Formula & Case & Theory & Remark & Result \\
\hline
vacant O site in amorphous In–Ga oxide (In:Ga = 3:1) & model 5 (180 atoms/cell) & DD-PBE0 + transition-state theory with r2SCAN prefactors & a learned potential made the glass; not checked against measurements; corrected for the glass's own relaxation & log10(D [cm²/s]) (q = +2, T = 100 °C) -21.2; log10(D [cm²/s]) (q = +2, T = 200 °C) -17.0 \\
O vacancy in a-In₂O₃ & model 2 (180 atoms/cell) & HSE06 (relaxed in HSE06) + transition-state theory with r2SCAN prefactors & a learned potential made the glass; not checked against measurements; corrected for the glass's own relaxation & log10(D [cm²/s]) (q = +2, T = 100 °C) -18.2; log10(D [cm²/s]) (q = +2, T = 200 °C) -14.5; log10(D [cm²/s]) (q = +2, T = 300 °C) -12.1; log10(D [cm²/s]) (q = +2, T = 400 °C) -10.4 \\